GaAs (gallium arsenide), vacancy-assisted diffusion of substitutional hafnium on gallium sites, path: the lowest for long-range travel, charge -2 by r2SCAN (remark: a rival form or path lies close; this method missed its lab check) -> minimum eigenvalue of ΔPij = Pij(saddle) − ⟨Pij(ground state)⟩, averaged over orientations, P being the elastic dipole tensor (positive for expansion) -3.2 eV, intermediate principal value of the saddle-point elastic dipole tensor relative to the orientation-averaged ground state (positive = expansive) 0.6 eV, largest principal value of the saddle-point elastic dipole tensor relative to the orientationally averaged ground-state dipole tensor (positive for lattice expansion) 5.1 eV